harmonic transition-state theory on RPBE//rev-vdW-DF2 gives the reaction Ir(acac)(CO)* → Ir(CO)* + acac* on Ir(111) (acac: acetylacetonate) (remark: the saddle has no imaginary mode on a rigid slab) a log10 of the rate constant of the forward reaction in s⁻¹ at 200 °C of -0.5, a log10 of the rate constant of the forward reaction in s⁻¹ at 300 °C of 1.7, a log10 of the rate constant of the forward reaction in s⁻¹ at 400 °C of 3.3 and a log10 of the site-normalized backward rate constant in s⁻¹ at unit coverages, 300 °C of 9.8.
harmonic transition-state theory on r2SCAN+rVV10//rev-vdW-DF2 predicts that the reaction CH3CO* → CH3C* + O* on Al/Co-terminated CoAl(110) (remark: the same calculation in rev-vdW-DF2 missed its lab check on barriers; the slab's lower magnetic state isn't used) has a log10 of the rate constant of the forward reaction in s⁻¹ at 200 °C of 7.8, a log10 of the rate constant of the forward reaction in s⁻¹ at 300 °C of 8.7, a log10 of the rate constant of the forward reaction in s⁻¹ at 400 °C of 9.3 and a log10 of the site-normalized backward rate constant in s⁻¹ at unit coverages, 300 °C of 0.6.
harmonic transition-state theory on optB88-vdW//rev-vdW-DF2 predicts that Rh(CH3)(CO)2* + H* → Rh(CO)2* + CH4* on Rh(111) (remark: the same calculation in rev-vdW-DF2 missed its lab check on barriers) has a lg(kf/s⁻¹) at 200 °C, site-normalised, unit coverages of 4.6, a lg(kf/s⁻¹) at 300 °C, site-normalised, unit coverages of 6.3, a lg(kf/s⁻¹) at 400 °C, site-normalised, unit coverages of 7.6 and a log10 of the site-normalized backward rate constant in s⁻¹ at unit coverages, 300 °C of 3.3.
harmonic transition-state theory on r2SCAN+rVV10//rev-vdW-DF2 predicts that Al(N(CH3)2)Br* → Al(N(CH3)2)* + Br* on Al-terminated Al3Ti(110) (remark: the same calculation in rev-vdW-DF2 missed its lab check on barriers) has a log10 of the rate constant of the forward reaction in s⁻¹ at 200 °C of 3.5, a log10 of the rate constant of the forward reaction in s⁻¹ at 300 °C of 5.1, a log10 of the rate constant of the forward reaction in s⁻¹ at 400 °C of 6.2 and a log10 of the site-normalized backward rate constant in s⁻¹ at unit coverages, 300 °C of 12.9.
harmonic transition-state theory on r2SCAN+rVV10//rev-vdW-DF2 predicts that the reaction Al(Me-amd)(CH3)* → Al(Me-amd)* + CH3* on Ru(10-15) (Me-amd: N,N'-dimethylacetamidinate) (remark: the same calculation in rev-vdW-DF2 missed its lab check on barriers) has a log10 of the rate constant of the forward reaction in s⁻¹ at 200 °C of 12.6, a log10 of the rate constant of the forward reaction in s⁻¹ at 300 °C of 12.6, a log10 of the rate constant of the forward reaction in s⁻¹ at 400 °C of 12.5 and a log10 of the site-normalized backward rate constant in s⁻¹ at unit coverages, 300 °C of 8.4.
harmonic transition-state theory on r2SCAN+rVV10//rev-vdW-DF2 gives F–H bond cleavage in adsorbed HF on Mo(111), leaving F* and H* (remark: the same calculation in rev-vdW-DF2 missed its lab check on barriers) a log10 of the rate constant of the forward reaction in s⁻¹ at 200 °C of 12.8, a log10 of the rate constant of the forward reaction in s⁻¹ at 300 °C of 12.8, a log10 of the rate constant of the forward reaction in s⁻¹ at 400 °C of 12.8, a log10 of the site-normalized backward rate constant in s⁻¹ at unit coverages, 300 °C of -1.3 and a log10 of the reactive uptake coefficient per gas-surface collision at T = 300 °C of 0.0.
harmonic transition-state theory on optB88-vdW//rev-vdW-DF2 gives SiHCl2* dissociation into SiHCl* and Cl* on the Si-terminated C49-TiSi2(021) surface (a < c < b) (remark: the same calculation in rev-vdW-DF2 missed its lab check on barriers) a log10 of the rate constant of the forward reaction in s⁻¹ at 200 °C of 5.7, a log10 of the rate constant of the forward reaction in s⁻¹ at 300 °C of 6.9, a log10 of the rate constant of the forward reaction in s⁻¹ at 400 °C of 7.7 and a log10 of the site-normalized backward rate constant in s⁻¹ at unit coverages, 300 °C of 3.3.
harmonic transition-state theory on RPBE//rev-vdW-DF2 predicts that surface decomposition of SiBrCH3* to SiCH3* + Br* on the Si termination of TaSi2(10-12) has a log10 of the rate constant of the forward reaction in s⁻¹ at 200 °C of 9.2, a log10 of the rate constant of the forward reaction in s⁻¹ at 300 °C of 9.8, a log10 of the rate constant of the forward reaction in s⁻¹ at 400 °C of 10.2 and a log10 of the site-normalized backward rate constant in s⁻¹ at unit coverages, 300 °C of 4.4.
harmonic transition-state theory on optB88-vdW//rev-vdW-DF2 gives the reaction NH2* + NH* → NH3* + N* on Hf/N-terminated HfN(100) (remark: the same calculation in rev-vdW-DF2 missed its lab check on barriers; the program warned about an electronic state) a lg(kf/s⁻¹) at 200 °C, site-normalised, unit coverages of -2.3, a lg(kf/s⁻¹) at 300 °C, site-normalised, unit coverages of 0.6 and a lg(kf/s⁻¹) at 400 °C, site-normalised, unit coverages of 2.6.
harmonic transition-state theory on RPBE//rev-vdW-DF2 gives the elementary step CH2C* → CHC* + H* on the Si-terminated (011) surface of MnP-type RhSi (axes b < a < c) a log10 of the rate constant of the forward reaction in s⁻¹ at 200 °C of 0.6, a log10 of the rate constant of the forward reaction in s⁻¹ at 300 °C of 2.7, a log10 of the rate constant of the forward reaction in s⁻¹ at 400 °C of 4.3 and a log10 of the site-normalized backward rate constant in s⁻¹ at unit coverages, 300 °C of 4.6.
harmonic transition-state theory on r2SCAN+rVV10//rev-vdW-DF2 gives Rh(C2H5)F2* → RhF2* + C2H5* on Al/Rh-terminated RhAl(110) (remark: the same calculation in rev-vdW-DF2 missed its lab check on barriers) a log10 of the rate constant of the forward reaction in s⁻¹ at 200 °C of 0.9, a log10 of the rate constant of the forward reaction in s⁻¹ at 300 °C of 2.9, a log10 of the rate constant of the forward reaction in s⁻¹ at 400 °C of 4.3 and a log10 of the site-normalized backward rate constant in s⁻¹ at unit coverages, 300 °C of 7.7.
harmonic transition-state theory on optB88-vdW//rev-vdW-DF2 predicts that the reaction Mo(N(CH3)2)* + H* → Mo* + HN(CH3)2* on Si-terminated hexagonal MoSi2(10-11) (remark: the same calculation in rev-vdW-DF2 missed its lab check on barriers; the saddle is only one stage's, and another may be higher; DFT didn't follow the whole path) has a lg(kf/s⁻¹) at 200 °C, site-normalised, unit coverages of -5.0, a lg(kf/s⁻¹) at 300 °C, site-normalised, unit coverages of -1.9, a lg(kf/s⁻¹) at 400 °C, site-normalised, unit coverages of 0.3 and a log10 of the site-normalized backward rate constant in s⁻¹ at unit coverages, 300 °C of 6.1.
harmonic transition-state theory on optB88-vdW//rev-vdW-DF2 predicts that the elementary step CH3CHCHCCH* → CH3CCHCCH* + H* at the Al/Ir-terminated (110) surface of IrAl (remark: the same calculation in rev-vdW-DF2 missed its lab check on barriers) has a log10 of the rate constant of the forward reaction in s⁻¹ at 200 °C of 6.3, a log10 of the rate constant of the forward reaction in s⁻¹ at 300 °C of 7.6, a log10 of the rate constant of the forward reaction in s⁻¹ at 400 °C of 8.5, a log10 of the site-normalized backward rate constant in s⁻¹ at unit coverages, 300 °C of 4.6 and a log10 of the reactive uptake coefficient per gas-surface collision at T = 300 °C of 0.0.
harmonic transition-state theory on RPBE//rev-vdW-DF2 gives the reaction Cu(cod)* + O* → Cu* + cyclo[CH(O)CH2CH2CHCHCH2CH2CH]* on Cu(111) (cod: 1,5-cyclooctadiene) (remark: the saddle is only one stage's, and another may be higher; the barrier may be too low, as DFT didn't follow the whole path; DFT didn't follow the whole path) a lg(kf/s⁻¹) at 200 °C, site-normalised, unit coverages of -5.5, a lg(kf/s⁻¹) at 300 °C, site-normalised, unit coverages of -2.5, a lg(kf/s⁻¹) at 400 °C, site-normalised, unit coverages of -0.4 and a log10 of the site-normalized backward rate constant in s⁻¹ at unit coverages, 300 °C of 6.4.
harmonic transition-state theory on r2SCAN+rVV10//rev-vdW-DF2 gives the reaction CHCHCHC* → CHCHC* + CH* on Si-terminated ZrSi2(021) (axes c < a < b) (remark: the same calculation in rev-vdW-DF2 missed its lab check on barriers) a log10 of the rate constant of the forward reaction in s⁻¹ at 200 °C of -0.1, a log10 of the rate constant of the forward reaction in s⁻¹ at 300 °C of 2.3, a log10 of the rate constant of the forward reaction in s⁻¹ at 400 °C of 3.9 and a log10 of the site-normalized backward rate constant in s⁻¹ at unit coverages, 300 °C of -5.5.
harmonic transition-state theory on RPBE//rev-vdW-DF2 gives the reaction Ti(N(CH3)2)4* + H* → Ti(N(CH3)2)3* + HN(CH3)2* on Si-terminated TiSi(210) (axes b < c < a) a lg(kf/s⁻¹) at 200 °C, site-normalised, unit coverages of 8.0, a lg(kf/s⁻¹) at 300 °C, site-normalised, unit coverages of 8.9, a lg(kf/s⁻¹) at 400 °C, site-normalised, unit coverages of 9.6 and a log10 of the site-normalized backward rate constant in s⁻¹ at unit coverages, 300 °C of -1.8.
harmonic transition-state theory on r2SCAN+rVV10//rev-vdW-DF2 predicts that the splitting of Al(CH3)2* into Al(CH3)* and CH3* on the RuAl(100) surface with aluminum as the outermost layer (remark: the same calculation in rev-vdW-DF2 missed its lab check on barriers) has a log10 of the rate constant of the forward reaction in s⁻¹ at 200 °C of 2.8, a log10 of the rate constant of the forward reaction in s⁻¹ at 300 °C of 4.5, a log10 of the rate constant of the forward reaction in s⁻¹ at 400 °C of 5.7 and a log10 of the site-normalized backward rate constant in s⁻¹ at unit coverages, 300 °C of 9.6.
harmonic transition-state theory on optB88-vdW//rev-vdW-DF2 gives Ti(HCl)NCl2* → TiNCl2* + HCl* on N/Ti-terminated TiN(100) (remark: the same calculation in rev-vdW-DF2 missed its lab check on barriers; a bond is so stretched that an adsorbate may be little more than its pieces; freeing the products takes more than this barrier; a reactant or product has no intact minimum) a log10 of the rate constant of the forward reaction in s⁻¹ at 200 °C of 11.9, a log10 of the rate constant of the forward reaction in s⁻¹ at 300 °C of 12.1 and a log10 of the rate constant of the forward reaction in s⁻¹ at 400 °C of 12.2.
harmonic transition-state theory on rev-vdW-DF2 gives *MoO(H2O)N → *MoON + *H2O on β-Mo2N(001) (Mo/N-terminated) (remark: this method missed its lab check on barriers) a log10 of the rate constant of the forward reaction in s⁻¹ at 200 °C of 7.0, a log10 of the rate constant of the forward reaction in s⁻¹ at 300 °C of 8.1, a log10 of the rate constant of the forward reaction in s⁻¹ at 400 °C of 8.8 and a log10 of the site-normalized backward rate constant in s⁻¹ at unit coverages, 300 °C of 9.7.
harmonic transition-state theory on RPBE//rev-vdW-DF2 predicts that the decomposition of adsorbed Al(N(CH3)2)3F to adsorbed Al(N(CH3)2)3 and adsorbed F on γ-TiAl(110) with Al termination has a log10 of the rate constant of the forward reaction in s⁻¹ at 200 °C of 8.6, a log10 of the rate constant of the forward reaction in s⁻¹ at 300 °C of 9.5, a log10 of the rate constant of the forward reaction in s⁻¹ at 400 °C of 10.2 and a log10 of the site-normalized backward rate constant in s⁻¹ at unit coverages, 300 °C of 9.1.
harmonic transition-state theory on optB88-vdW//rev-vdW-DF2 predicts that the reaction Al(C2H5)(EtCp)* → Al(EtCp)* + C2H5* on Al/Ni-terminated NiAl(110) (remark: the same calculation in rev-vdW-DF2 missed its lab check on barriers) has a log10 of the rate constant of the forward reaction in s⁻¹ at 200 °C of 9.1, a log10 of the rate constant of the forward reaction in s⁻¹ at 300 °C of 9.6, a log10 of the rate constant of the forward reaction in s⁻¹ at 400 °C of 9.9 and a log10 of the site-normalized backward rate constant in s⁻¹ at unit coverages, 300 °C of 9.1.
harmonic transition-state theory on rev-vdW-DF2 predicts that the reaction SiI2OC(CH3)(CHC(CH3)(O))* → acac* + SiI2* on Si-terminated CoSi2(111) (acac: acetylacetonate) (remark: this method missed its lab check on barriers) has a log10 of the rate constant of the forward reaction in s⁻¹ at 200 °C of 7.1, a log10 of the rate constant of the forward reaction in s⁻¹ at 300 °C of 8.4, a log10 of the rate constant of the forward reaction in s⁻¹ at 400 °C of 9.3 and a log10 of the site-normalized backward rate constant in s⁻¹ at unit coverages, 300 °C of 10.8.
harmonic transition-state theory on RPBE//rev-vdW-DF2 gives hydrogen transfer from adsorbed CNH2 to the Si-terminated HfSi(210) surface (b < c < a setting) to form adsorbed CNH a log10 of the rate constant of the forward reaction in s⁻¹ at 200 °C of 2.9, a log10 of the rate constant of the forward reaction in s⁻¹ at 300 °C of 4.8, a log10 of the rate constant of the forward reaction in s⁻¹ at 400 °C of 6.1 and a log10 of the site-normalized backward rate constant in s⁻¹ at unit coverages, 300 °C of 6.6.
harmonic transition-state theory on optB88-vdW//rev-vdW-DF2 predicts that the reaction Si(CH3)2* → SiCH3* + CH3* on Al-terminated θ-CuAl2(001) (remark: the same calculation in rev-vdW-DF2 missed its lab check on barriers) has a log10 of the rate constant of the forward reaction in s⁻¹ at 200 °C of 2.4, a log10 of the rate constant of the forward reaction in s⁻¹ at 300 °C of 4.2, a log10 of the rate constant of the forward reaction in s⁻¹ at 400 °C of 5.5 and a log10 of the site-normalized backward rate constant in s⁻¹ at unit coverages, 300 °C of 3.6.
harmonic transition-state theory on optB88-vdW//rev-vdW-DF2 gives Al(CH3)Br(a) → Al(CH3)(a) + Br(a) on the W(110) facet (remark: the same calculation in rev-vdW-DF2 missed its lab check on barriers; a bond is so stretched that an adsorbate may be little more than its pieces) a log10 of the rate constant of the forward reaction in s⁻¹ at 200 °C of 12.5, a log10 of the rate constant of the forward reaction in s⁻¹ at 300 °C of 12.5 and a log10 of the rate constant of the forward reaction in s⁻¹ at 400 °C of 12.5.
harmonic transition-state theory on rev-vdW-DF2 predicts that the reaction NH2* + O* → NH* + OH* on Ni(111) (remark: this method missed its lab check on barriers) has a lg(kf/s⁻¹) at 200 °C, site-normalised, unit coverages of 4.0, a lg(kf/s⁻¹) at 300 °C, site-normalised, unit coverages of 5.6, a lg(kf/s⁻¹) at 400 °C, site-normalised, unit coverages of 6.7 and a log10 of the site-normalized backward rate constant in s⁻¹ at unit coverages, 300 °C of 3.9.